{"formula": "monoclinic ZrO2", "sg": "P21/c", "case": "vacancy of O next to a vacancy of Zr, charge -1, spin 1/2, on the O site with 3 Zr at a mean 2.09 Å, about C1 symmetry, nucleus: Zr with 7 O at 2.04 to 2.28 Å, 4.55 Å from the atom with the most spin", "xc": "HSE06", "remark": "this charge is never the stable one; the isotropic part is numerically unsure by about 3 MHz; the isotropic part lacks core polarization", "a_iso(⁹¹Zr) [MHz]": -1.30}